Simulation summary

crystal & symmetry & theory & result \\
\hline
monoclinic Na$_{3}$Sc$_{2}$IrO$_{6}$ & C2/m, monoclinic & HSE06 & computed lowest direct bandgap 4.26 eV; bandgap calculated with spin–orbit coupling (SOC) 3.95 eV \\
orthorhombic NaCaAsO$_{4}$ & Pnma, orthorhombic & HSE06 & computed lowest direct bandgap 5.71 eV \\
monoclinic C$_{2}$H$_{4}$O$_{2}$SeS & Pc, monoclinic & r2SCAN+D4 & computed lowest direct bandgap 3.58 eV \\
tetragonal Ag$_{2}$CdGeTe$_{4}$ & I-4, tetragonal & HSE06 & computed lowest direct bandgap 0.78 eV; bandgap calculated with spin–orbit coupling (SOC) 0.54 eV \\